Calculated properties

Crystal & Space group & Case & Method & Remark & Result \\
\hline
Bi4Se3Te3 & Pm & +0.5% biaxial strain in the (001) plane & SevenNet-0+D3(BJ) (machine-learned potential) & - & energy relative to the unstrained structure 0.208 meV atom⁻¹; mean in-plane normal stress in the tension-positive convention 0.218 GPa \\
InGaPAs & P3m1 & (0001) biaxial strain, ε = -2.4% & LDA & - & energy relative to the unstrained structure 13.37 meV atom⁻¹; mean in-plane normal stress in the tension-positive convention -3.921 GPa \\
GeSi3 & R3m & +2% biaxial strain in the (0001) plane & GFN1-xTB (tight binding) & - & energy relative to the unstrained structure 9.105 meV atom⁻¹; mean in-plane normal stress in the tension-positive convention 3.113 GPa \\
ferric oxide & R$\bar{3}$c & uniaxial strain ∥ [0001]: -1% & rigid-ion Morse (force field) & - & energy relative to the unstrained structure 0.754 meV atom⁻¹; uniaxial stress σ (positive in tension) -2.541 GPa \\
ruthenium cobalt platinum silicide (RuCoPtSi$_6$) & Imm2 & (100) biaxial strain, ε = -0.5% & CHGNet 0.3.0 (machine-learned potential) & doubtful: it relaxed to a cell whose proportions differ from the given one's by over 8% & energy relative to the unstrained structure 0.325 meV atom⁻¹; mean in-plane normal stress in the tension-positive convention -0.761 GPa \\
zirconium titanium oxide (ZrTi$_2$O$_6$) & C2 & (100) biaxial strain, ε = +1.5% & rigid-ion Morse (force field) & doubtful & energy relative to the unstrained structure 2.430 meV atom⁻¹; mean in-plane normal stress in the tension-positive convention 1.196 GPa \\
Al4SbAs3 & P-43m & +2.25% biaxial strain in the (001) plane, other dimensions held & GGA-PBE & - & energy relative to the unstrained structure 10.33 meV atom⁻¹; mean in-plane normal stress in the tension-positive convention 2.848 GPa \\
magnesium zinc oxide (Mg$_3$Zn$_5$O$_8$) & Imm2 & (010) biaxial strain, ε = +1.5% & rigid-ion Morse (force field) & - & energy relative to the unstrained structure 3.524 meV atom⁻¹; mean in-plane normal stress in the tension-positive convention 3.023 GPa \\
palladium nickel germanide (PdNiGe$_2$) & Pmn2$_1$ & (001) biaxial strain, ε = +0.75% & SevenNet-l3i5 (machine-learned potential) & - & energy relative to the unstrained structure 0.604 meV atom⁻¹; mean in-plane normal stress in the tension-positive convention 0.856 GPa \\
Bi$_3$SbTe$_6$ & R3m & (0001) biaxial strain, ε = -1.6% & PBE+D3 & - & energy relative to the unstrained structure 3.840 meV atom⁻¹; mean in-plane normal stress in the tension-positive convention -1.130 GPa \\
platinum palladium silicide (PtPdSi) & Amm2 & (001) biaxial strain, ε = +1.6% & PET-MAD-S 1.6 (machine-learned potential) & - & energy relative to the unstrained structure 3.615 meV atom⁻¹; mean in-plane normal stress in the tension-positive convention 2.435 GPa \\
barium zirconium lead oxide (Ba$_2$ZrPbO$_6$) & I4/m & (001) biaxial strain, ε = +1.6% & MACE-MPA-0 (machine-learned potential) & - & energy relative to the unstrained structure 5.478 meV atom⁻¹; mean in-plane normal stress in the tension-positive convention 3.400 GPa \\